DFT results

Within LDA, rhombohedral Pt3O8 (space group No. 148) is found to have a DOS within ~0.4 eV of E_F of 0.615 states/eV per atom. Within LDA, orthorhombic NbAuZn2 (space group No. 65) is found to have a DOS within ~0.4 eV of E_F of 0.415 states/eV per atom. B5N2Sb2As (space group Cm) was studied in r²SCAN, where its DOS within ~0.4 eV of E_F equals 0.062 states/eV per atom and its ω_max(Γ) of the simulation cell equals 893.7 cm^-1. Within PBEsol, Ga2Al4P3Sb3 (space group P3m1) (on the lattice of Ga2Al4P3As3) is found to have a DOS within ~0.4 eV of E_F of 0.090 states/eV per atom.